Simulation summary

1. majindeite (Mg2Mo3O8), Fe-on-Mg substitution (4-fold site), 1 out of 4: B1WC net spin moment of the cell 4 μB
2. VGeO4 (#82), neutral vacancy on the vanadium sublattice, 30 atoms/cell: HLE16 net spin moment of the cell 0.002 μB, largest spin moment on one atom 0.001 μB
3. Sr3V2O8 (R-3m), Sn substituting for V, 12.5% Sn: LDA+U net spin moment of the cell 0.975 μB
4. 4H-SnS2, As-on-Sn substitution, 1 out of 8: DFT-r2SCAN (remark: doubtful) net spin moment of the cell 0.125 μB, largest spin moment on one atom 0.016 μB
5. calcium fluoride CaF2 (#189), neutral H in an interstitial position, 27 atoms/cell: WC net spin moment of the cell 1 μB, largest spin moment on one atom 0.366 μB
6. delafossite CuGaO2, Nb-on-Ga substitution, 14.3% Nb substitution: DFT-HSE06 (remark: doubtful) net spin moment of the cell 2 μB
7. HfGe2Si3N8 (#12), In-on-Si substitution (6-fold site), 1 out of 6: MS1 (remark: doubtful) net spin moment of the cell 1 μB, largest spin moment on one atom 0.138 μB
8. cesium chromium telluride CsCrTe2 (#160), neutral Cr-on-Te antisite (site 1 of 2), 28 atoms/cell: r2SCAN+rVV10 net spin moment of the cell 29 μB, largest spin moment on one atom 4.162 μB
9. titanium vanadium molybdenum oxide TiVMo2O10 (#75), W-on-Mo substitution, 1 out of 4: SCAN net spin moment of the cell 2 μB, largest spin moment on one atom 0.957 μB
10. In3Se4 (R-3m), Ni substituting for In (3-fold site), 1 in 12: rVV10 (remark: doubtful) net spin moment of the cell 1.35 μB
11. Zr3GeO8 (#121), Mo-on-Ge substitution, 1 out of 4: DFT-r2SCAN net spin moment of the cell 2 μB
12. ilmenite NiTiO3 (R-3), V substituting for Ti, 1 in 8: DFT-r2SCAN (remark: not the ground state; doubtful: the run may have ended in a false, metastable or unconverged electronic or spin state) net spin moment of the cell 15 μB